Calculated properties

We ran ωB97M-V//ωB97X-D3(BJ) on the gas-phase dissociation StBu⁻ → (CH3)2CS⁻ + CH3 (parent molecule: tert-butanethiyl radical) (remark: not checked against measurements) and found that its ΔE of dissociation at 0 K is 3.17 eV.
We ran ωB97M-V//ωB97X-D3(BJ) on the gas-phase dissociation Mo(CO)4(PMe3)⁻ → Mo(CO)3(PMe3)⁻ + CO (remark: not checked against measurements) and found that its ΔE of dissociation at 0 K is 1.94 eV.
When the gas-phase dissociation PH2(OtBu)⁺ → PH2 + OtBu⁺ (rearranged) is calculated with ωB97M-V//ωB97X-D3(BJ) (remark: not checked against measurements), the ΔE of dissociation at 0 K is 0.81 eV.
When the gas-phase dissociation Mg(NH2)(OtBu)⁺ (rearranged) → Mg(OtBu) + NH2⁺ is calculated with ωB97M-V//ωB97X-D3(BJ) (remark: not checked against measurements), the ΔE of dissociation at 0 K is 6.13 eV.
When AuBr2⁺(g) dissociating from its rearranged geometry to AuBr⁺(g) and Br(g) is calculated with ωB97M-V//ωB97X-D3(BJ) (remark: not checked against measurements; includes a large, rough spin-orbit shift; a ground state's spin is unsure; the ion may have a lower form), the ΔE of dissociation at 0 K is 1.69 eV.
We ran ωB97M-V//ωB97X-D3(BJ) on the gas-phase dissociation CClBrI⁻ → CBrI⁻ + Cl (remark: not checked against measurements) and found that its ΔE of dissociation at 0 K is 3.26 eV.
We ran ωB97M-V//ωB97X-D3(BJ) on the gas-phase dissociation AlCl2(NEt2)⁺ → AlCl2 + NEt2⁺ (rearranged) (remark: not checked against measurements) and found that its ΔE of dissociation at 0 K is 1.03 eV.
We ran ωB97M-V//ωB97X-D3(BJ) on the gas-phase dissociation Ru(C2Me2)(CO)3⁺ → Ru(CO)3⁺ + MeC≡CMe (C2Me2: 2-butyne) (remark: not checked against measurements; far from the other functionals) and found that its ΔE of dissociation at 0 K is 1.95 eV.
We ran ωB97M-V//ωB97X-D3(BJ) on the gas-phase dissociation SnHCl3⁺ → SnCl3 + H⁺ (remark: not checked against measurements) and found that its ΔE of dissociation at 0 K is 5.43 eV.
When the gas-phase dissociation SnH2(OMe)⁻ → SnH2⁻ + OCH3 is calculated with ωB97M-V//ωB97X-D3(BJ) (remark: not checked against measurements), the ΔE of dissociation at 0 K is 3.17 eV.
We ran ωB97M-V//ωB97X-D3(BJ) on Te(NH2)2⁻(g) → Te(NH2)⁻(g) + NH2(g) (remark: not checked against measurements) and found that its ΔE of dissociation at 0 K is 0.91 eV.
When the gas-phase dissociation SeH(SiH3)⁻ → SeH + SiH3⁻ is calculated with ωB97M-V//ωB97X-D3(BJ) (remark: not checked against measurements; the ion is at best metastable), the ΔE of dissociation at 0 K is 1.47 eV.
When the gas-phase dissociation Cu(NH2)2⁺ (rearranged) → Cu(NH2)⁺ + NH2 is calculated with ωB97M-V//ωB97X-D3(BJ) (remark: not checked against measurements; the double hybrid and the other functionals disagree), the ΔE of dissociation at 0 K is 2.91 eV.
We ran ωB97M-V//ωB97X-D3(BJ) on the gas-phase dissociation NMe2⁺ → NMe + CH3⁺ (parent molecule: dimethylaminyl radical) (remark: not checked against measurements; a ground state's spin is unsure; the ion is taken intact, though it has a lower isomer) and found that its ΔE of dissociation at 0 K is 4.00 eV.
We ran ωB97M-V//ωB97X-D3(BJ) on the gas-phase dissociation Ga(SH)3⁺ → Ga(SH)2 + SH⁺ (remark: not checked against measurements) and found that its ΔE of dissociation at 0 K is 4.40 eV.
We ran ωB97M-V//ωB97X-D3(BJ) on the gas-phase dissociation P2H4⁻ → PH2⁻ + PH2 (parent molecule: diphosphane) (remark: not checked against measurements; the ion is at best metastable) and found that its ΔE of dissociation at 0 K is 0.88 eV.
When the gas-phase dissociation SiHMe(OEt)⁺ → SiMe(OEt) + H⁺ is calculated with ωB97M-V//ωB97X-D3(BJ) (remark: not checked against measurements), the ΔE of dissociation at 0 K is 9.36 eV.
When the gas-phase fragmentation [HfCl(NH2)]⁺ → [HfCl]⁺ + NH2 is calculated with ωB97M-V//ωB97X-D3(BJ) (remark: not checked against measurements; spin-contaminated), the ΔE of dissociation at 0 K is 4.53 eV.
We ran ωB97M-V//ωB97X-D3(BJ) on RuOCl4⁺(g) dissociating from its rearranged geometry to RuCl4(g) and O⁺(g) (remark: not checked against measurements; a ground state's spin is unsure) and found that its ΔE of dissociation at 0 K is 6.59 eV.
We ran ωB97M-V//ωB97X-D3(BJ) on the gas-phase dissociation MoCpH⁻ → MoH⁻ + Cp (remark: not checked against measurements; a ground state's spin is unsure) and found that its ΔE of dissociation at 0 K is 3.44 eV.
We ran ωB97M-V//ωB97X-D3(BJ) on the gas-phase dissociation C2F5CH=CH2⁺ → CH2CHCF2 + CF3⁺ (parent molecule: 3,3,4,4,4-pentafluoro-1-butene) (remark: not checked against measurements) and found that its ΔE of dissociation at 0 K is 1.69 eV.
We ran ωB97M-V//ωB97X-D3(BJ) on the gas-phase dissociation WCl5(OH2)⁻ → WCl4(OH2)⁻ + Cl (remark: not checked against measurements; far from the other functionals) and found that its ΔE of dissociation at 0 K is 3.80 eV.
We ran ωB97M-V//ωB97X-D3(BJ) on the gas-phase fragmentation [Mo(PF3)3]⁺ → [Mo(PF3)2]⁺ + PF3 (remark: not checked against measurements; far from the other functionals; a ground state's spin is unsure) and found that its ΔE of dissociation at 0 K is 1.20 eV.
We ran ωB97M-V//ωB97X-D3(BJ) on the gas-phase dissociation Mo(NtBu)H⁺ → MoH⁺ + NtBu (remark: not checked against measurements; unsure, as CCSD(T) disagrees) and found that its ΔE of dissociation at 0 K is 4.95 eV.
When the MoOCl⁺ + Cl dissociation pathway of isolated MoOCl2⁺ is calculated with ωB97M-V//ωB97X-D3(BJ) (remark: not checked against measurements), the ΔE of dissociation at 0 K is 3.33 eV.
When the gas-phase dissociation B(iPr)Cl2⁺ → B(iPr)Cl + Cl⁺ is calculated with ωB97M-V//ωB97X-D3(BJ) (remark: not checked against measurements), the ΔE of dissociation at 0 K is 8.41 eV.
We ran ωB97M-V//ωB97X-D3(BJ) on the gas-phase dissociation GeH3(SiH3)⁺ → GeH2(SiH3)⁺ + H (remark: not checked against measurements) and found that its ΔE of dissociation at 0 K is 1.43 eV.
When the splitting of GeF(OH)⁺ in vacuum into neutral GeF and the OH cation is calculated with ωB97M-V//ωB97X-D3(BJ) (remark: not checked against measurements), the ΔE of dissociation at 0 K is 6.98 eV.
We ran ωB97M-V//ωB97X-D3(BJ) on the gas-phase dissociation Sn(NEtMe)⁻ → Sn⁻ + NEtMe (remark: not checked against measurements) and found that its ΔE of dissociation at 0 K is 1.96 eV.
When the gas-phase dissociation ZrHCl⁺ → ZrCl⁺ + H is calculated with ωB97M-V//ωB97X-D3(BJ) (remark: not checked against measurements), the ΔE of dissociation at 0 K is 2.64 eV.
When the gas-phase dissociation Mo(cod)(CO)⁺ → Mo(cod) + CO⁺ (cod: 1,5-cyclooctadiene) is calculated with ωB97M-V//ωB97X-D3(BJ) (remark: not checked against measurements), the ΔE of dissociation at 0 K is 9.88 eV.
When the gas-phase dissociation AlCl2(Me-amd)⁻ → AlCl2 + Me-amd⁻ (Me-amd: N,N'-dimethylacetamidinato) is calculated with ωB97M-V//ωB97X-D3(BJ) (remark: not checked against measurements; the ion is at best metastable; a dipole-bound anion wouldn't show in this basis), the ΔE of dissociation at 0 K is 3.58 eV.